With RPBE + transition-state theory with a kT/h prefactor, we obtain for a Si dangling bond (backed by three Si) near the interface of HfSiO4 on Si(001) (0.5 Å into the Si from interface 2, the lower (001) face of Si against HfSiO4, total charge 0, reaction: Si• + HF → Si-F + H) (remark: one path at one site in one model; the released atom ends up bonded, not free; not checked against measurements) a base-10 logarithm of the zero-point-corrected forward rate in s⁻¹ at 125 °C of 0.9, a base-10 logarithm of the zero-point-corrected forward rate in s⁻¹ at 400 °C of 6.0, a log10 of the backward rate constant in s⁻¹, including ZPE correction, at 125 °C of -4.6 and a log10 of the backward rate constant in s⁻¹, including ZPE correction, at 400 °C of 2.8.

Calculations on a Ga dangling bond back-bonded to three As atoms near the Al2O3/In0.5Ga0.5As(110) interface (1.2 Å into the In0.5Ga0.5As from interface 1, the upper (110) face of In0.5Ga0.5As against Al2O3, total charge 0, reaction: Ga• + NH3 → Ga-NH2 + H) with LC-ωPBE + transition-state theory with a kT/h prefactor (remark: one path at one site in one model; the dangling bond's spin starts on another atom; the released atom ends up bonded, not free; not checked against measurements) yield a base-10 logarithm of the zero-point-corrected forward rate in s⁻¹ at 125 °C of -1.0, a base-10 logarithm of the zero-point-corrected forward rate in s⁻¹ at 400 °C of 4.9, a log10 of the backward rate constant in s⁻¹, including ZPE correction, at 125 °C of -10.1 and a log10 of the backward rate constant in s⁻¹, including ZPE correction, at 400 °C of -0.5.

Calculations on Si dangling-bond defect of the Si_2O≡Si type near the interface of HfO2 on Si(001) (0.4 Å into the Si from interface 1, the upper (001) face of Si against HfO2, total charge 0, reaction: Si-H + NH3 → Si-NH2 + H2) with HISS + transition-state theory with a kT/h prefactor (remark: one path at one site in one model; not checked against measurements) yield a base-10 logarithm of the zero-point-corrected forward rate in s⁻¹ at 125 °C of -6.9 and a base-10 logarithm of the zero-point-corrected forward rate in s⁻¹ at 400 °C of 1.4.

Calculations on a regular Si-O bond near the interface of SiO2 on Si0.75Ge0.25(001) strained to Si (0.6 Å into the Si0.75Ge0.25 from interface 1, total charge 0, reaction: Si-O + NH3 → Si-NH2 + H-O) with r2SCAN + transition-state theory with a kT/h prefactor (remark: one path at one site in one model; the bonds that change differ from those named; not checked against measurements) yield a base-10 logarithm of the zero-point-corrected forward rate in s⁻¹ at 125 °C of -8.5 and a base-10 logarithm of the zero-point-corrected forward rate in s⁻¹ at 400 °C of 0.5.

With r2SCAN+rVV10 + transition-state theory with a kT/h prefactor, we obtain for a near-interface Si dangling-bond defect backed by one Si and two O in SiO2 on Si(111) (1.4 Å into the amorphous SiO2 from interface 1, total charge 0, reaction: Si-H + H′2 → Si-H′ + HH′) (remark: one path at one site in one model; the same calculation in HSE06 missed its lab check) a base-10 logarithm of the zero-point-corrected forward rate in s⁻¹ at 125 °C of -12.3, a base-10 logarithm of the zero-point-corrected forward rate in s⁻¹ at 400 °C of -1.8, a log10 of the backward rate constant in s⁻¹, including ZPE correction, at 125 °C of -12.3 and a log10 of the backward rate constant in s⁻¹, including ZPE correction, at 400 °C of -1.8.